DFT results

Task: estimate the r2SCAN+rVV10 result for Sr<sub>2</sub>Sc<sub>2</sub>Bi<sub>2</sub>S (space group No. 139).
Answer: elastic stiffness C11 115 GPa, elastic stiffness C12 26.5 GPa, elastic stiffness C13 19.2 GPa, elastic stiffness C33 92.7 GPa, elastic stiffness C44 18.7 GPa and elastic stiffness C66 14.2 GPa